CuMg₂GaS₄ (I-42m) by r²SCAN => G 27 GPa, Young's modulus (Y) 71 GPa
Ni7Sn8 (P2/m) by r²SCAN => G 60 GPa, Young's modulus (Y) 154 GPa
NbVP (Pnma) by r²SCAN => G 122 GPa, Young's modulus (Y) 311 GPa
manganese tungsten oxide (P2/c) by r²SCAN+U => G 55 GPa, Young's modulus (Y) 145 GPa
La₂Hf₂O₅S₂ (I4/mmm) by r²SCAN => G 57 GPa, Young's modulus (Y) 150 GPa
Ca₃Al₂N₄ (C2/c) by r²SCAN => G 76 GPa, Young's modulus (Y) 188 GPa
Mo₃B (Cmcm) by r²SCAN => G 118 GPa, Young's modulus (Y) 312 GPa
Cu₂CdSiTeSe₃ (Cm) by r²SCAN+rVV10 => G 25 GPa, Young's modulus (Y) 66 GPa